DFT results

Task: estimate the r2SCAN+U result for the (010) facet of monoclinic Ca2 Cr1 Nb1 O6 in P21/c (terminated by 2 O over Ca, from the bulk band edges).
Answer: ionization potential 5.82 eV